DFT results

## Mo3Si4 [I4/mmm], wavelength: 1550, thickness: 10
PBEsol results
reflectance R at λ = 1550 nm: 46 %
Q_LSP (−ε′/ε″) at 1550 nm: 0.00
lightness L*: 76
a* (redness/greenness): 0.00
color coordinate b*: 3
chroma: 3